bixbyite In2O3 (space group Ia-3), C on O's site next to Ti on In's site, charge +2, spin 1/2, on the In site with 6 O at a mean 2.19 Å, about C1 symmetry, nucleus: In with 5 O at 2.16 to 2.20 Å and 1 C at 2.40 Å, 2.4 Å from the atom with the most spin by PBEsol on HSE06 geometries (remark: the isotropic part lacks core polarization) => A_iso(¹¹⁵In) 389 MHz, ¹¹⁵In anisotropic HF coupling A_aniso (A∥ = A_iso + 2A_aniso) 22.5 MHz